Within Boltzmann equation in PBEsol, ordered CdSe₀.₇₅S₀.₂₅ in P4̄3m (temperature: 300) is found to have a directionally averaged lattice thermal conductivity κ_l at 300 K from the phonon BTE with PBEsol force constants of 6.90 W/mK, a smallest principal value of the PBEsol BTE lattice thermal conductivity tensor at 300 K of 6.90 W/mK, a lattice thermal conductivity anisotropy κ_max/κ_min at 300 K (PBEsol, BTE) of 1.00, a mean relative phonon linewidth at 300 K (BTE, PBEsol) of 2.49 % and a fraction of lattice thermal conductivity due to wave-like tunneling at 300 K from the Boltzmann transport equation with PBEsol of 1.95 %.